First-principles data

Calculations on lithium indium telluride (space group No. 156) with r²SCAN+rVV10 yield an ε(0) of 22.9. Experimentally, LiInTe2 (tetragonal, I-42d) has a static permittivity of 7.9. Calculations on BiSbSe2S (space group Pnma) with r²SCAN+rVV10 yield an ε(0) of 64.6. Calculations on defect chalcopyrite HgAl2S4 with r²SCAN yield an ε(0) of 10.0. With r²SCAN, we obtain for BaPbCl4 (barium lead chloride) (space group No. 141) an ε(0) of 30.6. With r²SCAN, we obtain for Li4SrGe2O7 (space group Cc) an ε(0) of 8.3. With r²SCAN, we obtain for zinc tetracyanonickelate(II) (space group No. 66) an ε(0) of 3.8. With r²SCAN+rVV10, we obtain for CsCuMg2Te3 (cesium copper magnesium telluride) (space group No. 40) an ε(0) of 11.2. With r²SCAN+rVV10, we obtain for Li2BeSe2 (space group P-4m2) an ε(0) of 13.1.